DFT results

With DFT (r2SCAN), we obtain for H migration by the interstitial mechanism in RuTi (Pm-3m) (at the highest saddle for diffusion in three dimensions, H next to 1 Ru and 2 Ti) a closest H-Ru contact of 1.68 angstrom, a closest H-Ti contact of 1.78 angstrom, a shortest distance from H to any Ti site of the undistorted host lattice of 1.62 angstrom and a jump length of H of 1.59 angstrom.